Computed values

hybrid DFT (HSE06) predicts that the La_{Ca}⁰ defect in cubic La3CaSe4 (space group Pm-3m) (pure-element reservoirs, 32-atom supercell) (remark: doubtful: it includes the strain energy of another functional's geometry) has an E_form of -0.30 eV.
DFT (r2SCAN) predicts that the Zn_{Co} defect in Heusler SnCo2Mn (1 in every 16 substituted) has a density of states N(E) averaged over approximately EF ± 0.4 eV of 0.402 states/eV per atom, a degree of spin polarisation around EF of 12.69 % and a maximum site-projected spin moment of 3.546 μ_B.
hybrid DFT (HSE06) predicts that Ge substituting for Pb (site 2 of 2) in Pb3O4 (space group Pbam) (1 in 12) has a theoretical largest energy gap near the Fermi level of 1.742 eV and a theoretical ε(lowest unoccupied) − ε(highest occupied) of 1.742 eV. In the lab, undoped Pb3O4 (red lead, P42/mbc) shows a band gap of 2.25 eV.
DFT-PBEsol gives a 2D sheet of SnSe2 an E_vac − E_VBM of 5.98 eV.
hybrid DFT (HSE06) gives the Si_{Al} defect (site 3 of 7) in trigonal Al3Cu (space group P-3m1) (with 8.33% silicon) (remark: doubtful: differences from other cells or methods may come from unequal k-meshes, smearings or other settings) a density of states N(E) averaged over approximately EF ± 0.4 eV of 0.284 states/eV per atom.
hybrid DFT (HSE06) gives tetragonal SnCs2Cl4Br2(100) (space group I4/mmm) (film thickness 3.8 Å) a surface energy σ of 0.10 J/m².
DFT-PBEsol predicts that the v_{Co}⁰ defect (next to 4 Co and 4 Fe) in tetragonal Co2Fe (space group P4/mmm) (Co-rich limit, 24-atom supercell) has an E_form of 1.32 eV.
DFT-PBEsol predicts that tetragonal AlInCu2Te4(100) (space group I-42m) (film thickness 12.2 Å) has an electron affinity (EA) of 3.87 eV.
r²SCAN+SOC gives the Cd_{Ag} defect in monoclinic SnAg2SSe2 (space group Cm) (1 in every 12 substituted) a theoretical ε(lowest unoccupied) − ε(highest occupied) of 0.000 eV.
BEEF-vdW predicts that tetragonal MnPdLaGe2 (space group I-4m2) has a density of states N(E) averaged over approximately EF ± 0.4 eV of 0.524 states/eV per atom, a degree of spin polarisation around EF of -4.53 % and a maximum site-projected spin moment of 3.561 μ_B.
sX-LDA predicts that a 2D sheet of rhombohedral ZnPbTe2 (space group R3m) (3-layer slab) has a theoretical minimum direct energy gap of 1.261 eV.
HISS+SOC predicts that monoclinic SnK2RbSb3(010) (space group Cm) (film thickness 6.5 Å) has a theoretical minimum direct energy gap of 0.178 eV.